First-principles data

We ran PBEsol on HSE06 geometries on Ba$_{Hf}$–V$_{O}$ in monoclinic hafnium(IV) oxide (charge -1, spin 1/2, on the O site with 3 Hf at a mean 2.08 Å, about C1 symmetry, nucleus: Ba with 8 O at 2.38 to 3.37 Å, part of the defect, 3.54 Å from the atom with the most spin) and found that its C$_Q$(¹³⁷Ba) is -119 MHz and its N↑ − N↓ in the atom's Voronoi cell is 0.162 electrons. We ran GGA-PBEsol on the band of the Si-O stretch of OH bonded to Hf and Si (one mode per cell) at the reacting site before the step O-HfCl3* + glycol → O-HfCl2(OCH2CH2OH)* + HCl (earlier: HfCl4 binds at O-H and loses Cl as HCl) on α-cristobalite SiO$_2$(101) with a single-silanol density of 4.9 nm⁻² (1.6 nm² cell) (remark: not checked against measurements; less sure, as it couples to atoms that were held) and found that its I$_{IR}$ per cell (E ⊥ surface) is 25 km/mol.